Simulation summary

| compound | space group | system | functional | remark | result |
|---|---|---|---|---|---|
| a free-standing (010) film of 6 cation layers cut from antipolar orthorhombic (Pbca) ZrO2 | - | indexed on a 10.1 × 5.3 × 5.1 Å cell, with 2 H2O taken up on each face per 51 Å² cell | r2SCAN+rVV10 | not checked against measurements; the bare film is only metastable; sensitive to the arrangement of H | change in ionization potential relative to the bare film (from the bulk VBM, averaged over both surfaces) -1.71 eV |
| otherwise clean InN(11-20) | - | reaction CH3* + H* → CH4(g) (recombinative desorption) at two bonded surface atoms (In-CH3 and N-H), 1.40 nm² cell | r2SCAN+rVV10 | the surface rearranged as it relaxed | zero-point vibrational contribution to the energy of reaction to the separated products -0.05 eV |
| AlN | - | Sb_N, charge +3, spin 3/2, about C3v symmetry, nucleus: Al with 4 N at 1.85 to 1.91 Å, 4.93 Å from the atom with the most spin, mean of 6 alike | PBEsol on HSE06 geometries | the ground state is unsure; the isotropic part lacks core polarization | ²⁷Al isotropic hyperfine coupling constant 2.71 MHz; b(²⁷Al) = (A∥ − A_iso)/2 0.75 MHz |
| bixbyite In2O3 | Ia-3 | Mg on In's site next to Mg on In's site, in its lowest form at each charge | r2SCAN | the pair may not be bound; its two charges lie on unlike sites or axes; not checked against measurements | (0/2-) CTL above the VBM 0.85 eV; pressure coefficient of the (0/-2) transition level relative to the valence band maximum 2 meV/GPa; pressure derivative of the (0/-2) level depth below the conduction-band minimum 32 meV/GPa |